compound  symmetry  case  functional  result
InGa<sub>4</sub>P<sub>3</sub>As<sub>2</sub>  R3m  +2% [0001] uniaxial strain  PET-OMAD-S (machine-learned potential)  elastic strain energy 3.424 meV per atom; uniaxial normal stress (compression negative) 2.448 GPa
rock-salt silver(I) bromide  -  (111) plane strained biaxially by +1%  PBEsol  elastic strain energy 0.497 meV per atom; average in-plane stress (σ<sub>xx</sub> + σ<sub>yy</sub>)/2 (tensile > 0) 0.350 GPa
Sn3S4Se2  P3m1  +3.6% biaxial strain in the (0001) plane, other dimensions held  MACE-MPA-0+D3(BJ) (machine-learned potential)  elastic strain energy 26.45 meV per atom; average in-plane stress (σ<sub>xx</sub> + σ<sub>yy</sub>)/2 (tensile > 0) 4.551 GPa
B<sub>2</sub>NP  R3m  (0001) plane strained biaxially by +2%  PBE  elastic strain energy 10.84 meV per atom; average in-plane stress (σ<sub>xx</sub> + σ<sub>yy</sub>)/2 (tensile > 0) 9.415 GPa
CdZn<sub>2</sub>O<sub>3</sub>  Imm2  (001) plane strained biaxially by +1.5%, remaining dimensions unchanged  PBEsol  elastic strain energy 4.761 meV per atom; average in-plane stress (σ<sub>xx</sub> + σ<sub>yy</sub>)/2 (tensile > 0) 3.786 GPa
WMo  Cmmm  (001) plane strained biaxially by +1%  LDA  elastic strain energy 4.380 meV per atom; average in-plane stress (σ<sub>xx</sub> + σ<sub>yy</sub>)/2 (tensile > 0) 4.700 GPa
Pb<sub>3</sub>Sn<sub>2</sub>S<sub>2</sub>Se<sub>3</sub>  R-3m  (10-10) plane strained biaxially by +1%  PET-MAD-S 1.6 (machine-learned potential)  elastic strain energy 1.313 meV per atom; average in-plane stress (σ<sub>xx</sub> + σ<sub>yy</sub>)/2 (tensile > 0) 0.732 GPa
sulvanite-type copper tantalum selenide  -  -1.5% [111] uniaxial strain  PBE  elastic strain energy 0.927 meV per atom
Cd<sub>2</sub>HgF<sub>6</sub>  Immm  (100) plane strained biaxially by +1%  SevenNet-l3i5 (machine-learned potential)  elastic strain energy 0.870 meV per atom; average in-plane stress (σ<sub>xx</sub> + σ<sub>yy</sub>)/2 (tensile > 0) 0.971 GPa
indium niobate (InNbO<sub>4</sub>)  Cmmm  (010) plane strained biaxially by +3.6%, remaining dimensions unchanged  PET-OMat-S (machine-learned potential)  elastic strain energy 50.78 meV per atom; average in-plane stress (σ<sub>xx</sub> + σ<sub>yy</sub>)/2 (tensile > 0) 16.00 GPa
In<sub>8</sub>AsPSb<sub>6</sub>  Imm2  +0.75% [100] uniaxial strain  r2SCAN  elastic strain energy 0.330 meV per atom; uniaxial normal stress (compression negative) 0.410 GPa
HgZnS<sub>2</sub>  P3m1  (0001) plane strained biaxially by -3%  Stillinger-Weber (force field)  elastic strain energy 15.80 meV per atom; average in-plane stress (σ<sub>xx</sub> + σ<sub>yy</sub>)/2 (tensile > 0) -3.471 GPa